Calculated properties

- monoclinic hafnium oxide, (Nb_Hf + H_i) complex, charge 0, atom: Hf with 7 O at 2.03 to 2.26 Å, 3.5 Å from the defect: PBEsol ΔSCF on r2SCAN geometries (remark: such values missed their lab check, which had only other elements; the frozen core may make Hf's shifts 10 to 20% too large) change in hafnium 4f binding energy from its perfect-crystal value -0.15 eV
- SiO2(101) surface in the α-cristobalite phase with a silanol number of 4.9 OH/nm² (single silanols), etch step (*CH2)Si(CH3)3 + HF(g) + NH3(g) → *CH3 + NH3(g) + SiF(CH3)3(g) (HF breaking the last Si-C back bond, with NH3 as the proton's relay), cell area 1.63 nm²: r2SCAN+rVV10 (remark: the saddle covers only part of the step) ZPE correction to Ea (adsorbed state → TS) -0.07 eV, ΔZPE (separated reactants → TS) 0.09 eV
- rutile (titanium dioxide), Ir_Ti, charge +2, spin 3/2, about D2h symmetry, nucleus: Ti with 6 O at 1.93 to 2.06 Å, 3.63 Å from the atom with the most spin, mean of 4 alike: r2SCAN on HSE06 geometries net unpaired spin inside the atomic Voronoi polyhedron 0.003 electrons
- AlAs (F-43m) with S on 3.12% of the As sites (6.8×10²⁰ cm⁻³), periodic array of neutral dopants, at the undoped r2SCAN lattice, no spin-orbit coupling: HSE06 on r2SCAN geometries (remark: not checked against measurements) dopant scattering strength for electrons 0.00 eV from the band edge at scattering vector 1.11 Å⁻¹, as rms matrix element times cell volume 54 eV Å³
- beta-Ga2O3 (space group C2/m), S on O's site, on the O site with 3 Ga neighbours at a mean 1.91 Å, net spin 0 μB at charge +2 and 1 μB at charge +1: r2SCAN meta-GGA (remark: one charge is never the lowest (negative U); one vibration describes it poorly; from an extrapolated curve; such barriers missed their lab check, and real ones can be far lower) classical electron capture barrier at charge +2 from the configuration coordinate diagram 0.03 eV, electron capture barrier from Marcus theory (initial charge state +2) 0.00 eV
- reaction Ni(tmeda)(CH3)Cl* + H* → Ni(tmeda)Cl* + CH4* on Al-terminated NiAl(100), tmeda: tetramethylethylenediamine: RPBE//rev-vdW-DF2 (remark: a bond is so stretched that an adsorbate may be little more than its pieces) Ea relative to separately adsorbed reactants 1.52 eV
- SiO2 (nitrided) on SiC (4H polytype, polar planes), C atom (bonded to 3 Si at 1.80 to 1.82 Å; 1.9 Å from the defect's centre; 3.4 Å into the 4H-SiC from the interface at the C face (000-1) of 4H-SiC) at interstitial H (charge -1; 2.1 Å into the 4H-SiC from the interface at the C face (000-1) of 4H-SiC) in a stack: r2SCAN ΔSCF on HSE06 geometries (remark: atoms' shifts narrowly missed their lab check; one small model of the interface) C 1s CLS vs. the mean BE inside defect-free 4H-SiC -1.82 eV
- O diffusion along the coincidence interface of Rh(111) with β-Si3N4(0001), matched at 25:3 surface cells, rotated by 30°, Si3N4 strained by 2% and 2%: RPBE (remark: the same calculation in r2SCAN missed its lab check; an idealized interface; metastable, as the host can rebuild around the defect) energy of O in the interstitial position above its ground-state configuration there 0.26 eV
- PtAl2 (platinum dialuminide) (space group Fm-3m), Co_Al: r2SCAN meta-GGA (remark: not checked against measurements) solution energy of Co relative to bulk Co and bulk Al 1.83 eV
- (111)Si/SiO2 structure (model no. 2), O atom (bonded to 2 Si at 1.61 to 1.63 Å with an angle of 142°; 3.0 Å from the defect's centre; 1.3 Å into the amorphous SiO2 from the interface) at a Si dangling bond (backed by three O) (charge 0; spin moment 1 μB; 1.2 Å into the amorphous SiO2 from the interface) in a stack: HSE06 hybrid DFT (remark: one small model of the interface) IAO atomic charge of oxygen in the electronic ground state -0.91 e
- diamond cubic silicon, (B_Si + Cr_i) complex, Cs configuration, almost trigonal C3v, q = +1: RPBE at r2SCAN's lattice ⟨d(B–Si)⟩ (defect B, 3 neighbors, 64-site cell, 1 k-point) 2.123 angstrom
- otherwise H-covered Ge(001)-2×1, reaction SiH2CH3* + H* → SiH2* + CH4(g) (elimination from an adsorbed fragment; the group's CH3 leaves with the other site's H) at neighbouring atoms of two dimers in one row (Ge-SiH2CH3 and Ge-H), 2.56 nm² cell: transition-state theory on r2SCAN+rVV10 (remark: not checked against measurements; a lower path may exist; a spin crossing wasn't calculated; a state with two lone dangling bonds may have a lower, spin-polarized form) base-10 logarithm of the barrier-crossing rate constant in s⁻¹ at 300 °C -8.8, base-10 logarithm of the barrier-crossing rate constant in s⁻¹ at 400 °C -5.6, base-10 logarithm of the barrier-crossing rate constant in s⁻¹ at 500 °C -3.3